First-principles data

| crystal | space group | case | theory | result |
|---|---|---|---|---|
| BaCuSeF | P4/nmm | chlorine dopant on a fluorine site, sublattice concentration 1/8 | SevenNet-l3i5+D3(BJ) (machine-learned potential) | substitutional energy 2.82 eV |
| CaScHf2N4 | Imma | - | LDA | calculated Eg 0.00 eV |